Simulation summary

* Mg2GeSe4 [I-42m, tetragonal]: r2SCAN+rVV10 hull distance 88 meV/atom, atomization energy per atom 3.55 eV/atom, density 3.95 g cm⁻³
* Hf0.75Cr0.25O2 [P21/c, monoclinic], random solid solution: DFT-r2SCAN average hafnium–oxygen nearest-neighbour (NN) separation 2.13 Å, average chromium–oxygen nearest-neighbour (NN) separation 2.03 Å
* WMoS4 [Amm2], F on S's site, site 4d at 0 0.12 0.33: r2SCAN+rVV10 with HSE06 band edges trap level Et − Ev (+1/0) 0.74 eV, trap depth Ec − Et (+1/0) 0.79 eV, trap level Et − Ev (0/-1) 1.41 eV, trap depth Ec − Et (0/-1) 0.12 eV
* sodium iron trifluoride (NaFeF3) [Cmcm, orthorhombic], (0 0 1) slab, top layer F, then Fe, from the bulk band edges: DFT-HSE06 ionisation energy 5.78 eV
* Aurivillius-phase Bi2W2O9 [Pbcn, orthorhombic], V_O defect, Wyckoff position 8d at (0.25, 0.01, 0.41), chemical potential limit that minimizes the defect formation energy: r2SCAN with HSE06 band edges ΔHf (EF = E_VBM + Eg/2) -0.53 eV
* phenacite-type germanium nitride, V_Ge defect, host decomposition products as atomic reservoirs: r2SCAN with HSE06 band edges ΔHf (EF = E_VBM + Eg/2) 6.42 eV
* CsCdP3O9 [Pnma], Cl on O's site, site 4c at 0.36 0.25 0.57: DFT-HSE06 trap level Et − Ev (+1/-1) 3.70 eV, trap depth Ec − Et (+1/-1) 2.72 eV
* GaGeO3 [P-31m], N on O's site: r2SCAN with HSE06 band edges zero-phonon line energy E_ZPL for capture of a hole by the defect with charge -1 2.07 eV, structural relaxation energy after a defect of charge -1 captures a hole 0.94 eV, average phonon energy for hole capture in charge state -1 52 meV, lower bound on the electron–phonon coupling strength (Huang–Rhys S) for hole capture at defect charge -1 18.1, classical barrier for nonradiative hole capture in charge state -1 0.34 eV, vertical emission energy for radiative hole capture by the -1 state 1.13 eV
* Ca4Ru2O9 (1 0 0) [P21/c, monoclinic], top layer a half layer of Ca, then O and Ca, from the bulk band edges: DFT-HSE06 E_vac − E_CBM 1.25 eV
* chromium(III) sulfide (Cr2S3) [P-31c, trigonal], (2-1-14) slab, top layer 3 S, then 4 Cr, from the bulk band edges: DFT-HSE06 E_vac − E_CBM 4.80 eV
* chalcopyrite InAlAs2 (1 1 0), top layer As, then InAl, from the bulk band edges: DFT-HSE06 E_vac − E_CBM 3.89 eV
* Li4TaNb3O12 [R3, rhombohedral], V_Ta defect: r2SCAN with HSE06 band edges trap level Et − Ev (0/-5) 2.43 eV, trap depth Ec − Et (0/-5) 2.60 eV
* cubic zinc indium sulfide [Fd-3m, cubic], V_In defect, growth conditions most conducive to defect formation: r2SCAN with HSE06 band edges (remark: further charges may be stable) E_form at the VBM (q = +3) 0.29 eV, E_form at the VBM (q = +2) 0.78 eV, E_form at the VBM (q = +1) 1.45 eV, E_form at the VBM (q = -1) 4.00 eV, E_form at the VBM (q = -3) 7.08 eV
* MgIn2SnAs4 [I-42m], In vacancy, in the growth that favours it most: r2SCAN+rVV10 with HSE06 band edges (remark: further charges may be stable) E_form at the VBM (q = +1) 1.70 eV, E_form at the VBM (q = 0) 2.52 eV, E_form at the VBM (q = -1) 3.38 eV, E_form at the VBM (q = -2) 4.26 eV, E_form at the VBM (q = -3) 4.99 eV
* Ba3(BO3)As [P63/mmc, hexagonal], La_Ba defect, at (0, 0, 0.25) on the 2b Wyckoff position: r2SCAN with HSE06 band edges trap level Et − Ev (+1/0) 2.23 eV, trap depth Ec − Et (+1/0) 0.06 eV
* hafnium titanate (HfTiO4) [P-1, triclinic]: r2SCAN with HSE06 band edges (remark: only lower bounds) p-type pinning energy E_pin(p) − E_VBM 1.40 eV
* GeAs4Te7 [P-3m1, trigonal], V_Te[0] defect, 1b position, fractional coordinates (0, 0, 0.5), tellurium-rich conditions: r2SCAN+rVV10 ΔM_tot 0.0 μ_B
* Mg2AsN3 [Cmc21, orthorhombic], H_i defect: r2SCAN with HSE06 band edges trap level Et − Ev (+1/-1) 3.14 eV, trap depth Ec − Et (+1/-1) 0.96 eV
* Na2LiBe2F7 (1 1 0) [P-421m, tetragonal], top layer a half layer of Li, then 2 F, from the bulk band edges: DFT-HSE06 E_vac − E_CBM 0.49 eV
* ErCuS2 [Pnma], Ni on Cu's site, in the growth that favours it most: r2SCAN with HSE06 band edges ΔHf (EF = E_VBM + Eg/2) 0.58 eV
* RbAuSe [Cmcm], N on Se's site: r2SCAN+rVV10 with HSE06 band edges 300 K emission peak width (FWHM) for capture of a VBM hole by the -1 charge state 0.30 eV
* BN [F-43m], Mn migration by the interstitial mechanism, zinc-blende, charge 0, unpaired electrons: 1: DFT-HSE06 (remark: If the spin changes on the way, to 3 unpaired electrons, the barrier in r2SCAN could be as low as 1.60 eV; If the spin changes on the way, to 3 unpaired electrons, the barrier in HSE06 could be as low as 1.38 eV) energy barrier for three-dimensional migration 1.82 eV
* matlockite-type neodymium oxychloride, Zr_Nd defect: r2SCAN with HSE06 band edges (remark: 4f levels left out) trap level Et − Ev (+1/0) 4.59 eV, trap depth Ec − Et (+1/0) 1.48 eV
* Sr3P14 [P21/c, monoclinic], Si_P defect, on the 4e position, fractional coordinates 0.38, 0.71, 0.73: r2SCAN with HSE06 band edges (remark: further charges may be stable) emission bandwidth at room temperature for electron capture by a center of charge 0 0.42 eV
* Nb2NiRuSn2 [I-42d, tetragonal], V_Ni defect, growth conditions most conducive to defect formation: r2SCAN with HSE06 band edges ΔHf (EF = E_VBM + Eg/2) 1.92 eV
* 2H-SnS2 [P-3m1], N on S's site: DFT-HSE06 zero-phonon line energy E_ZPL for capture of a hole by the defect with charge -1 1.29 eV, structural relaxation energy after a defect of charge -1 captures a hole 0.63 eV, average phonon energy for hole capture in charge state -1 30 meV, lower bound on the electron–phonon coupling strength (Huang–Rhys S) for hole capture at defect charge -1 21.5, classical barrier for nonradiative hole capture in charge state -1 0.17 eV, vertical emission energy for radiative hole capture by the -1 state 0.65 eV
* Ca3Ir4Si4 (1 1 0) [I-43m, cubic], top layer CaIr2Si2, then Ir: DFT-r2SCAN workfunction 3.86 eV
* Cu2InAlSe4 [I-4, tetragonal], Al_In defect, growth conditions most conducive to defect formation: r2SCAN with HSE06 band edges E_form at the VBM (q = 0) 0.04 eV
* YSbI6 [C2, monoclinic]: r2SCAN+rVV10 E_form -0.99 eV/atom
* IrICl2 [P-1, triclinic]: r2SCAN+rVV10 calculated monolayer energy gap 1.88 eV, calculated minimum vertical band gap of the free-standing layer 1.96 eV, calculated monolayer bandgap with SOC 1.81 eV
* Sr2LaGaO5 [Fmmm, orthorhombic], vanadium replacing Ga: DFT-HSE06 trap level Et − Ev (-1/-2) 4.57 eV, trap depth Ec − Et (-1/-2) 0.42 eV
* MgZnO2 (1 0 0) [Pmc21, orthorhombic], top layer MgO, then ZnO, from the bulk band edges: DFT-r2SCAN ionisation energy 5.41 eV